Simulation summary

(001)-oriented B20 CoSi surface, 11.1 Å film by DFT (PBE) => surface energy 1.91 J/m²